When Al6Re in Cmcm is calculated with RPBE + defect scattering theory (remark: not checked against measurements; this defect holds the excess only above a site fraction of about 7e-08 at 400 °C; only the initial slope, as a whole at.% may add far less), the residual resistivity per at.% of excess Re (dilute limit, with Re on Al's site as the compensating defect, at the 8f Al site) is 102 μΩ cm.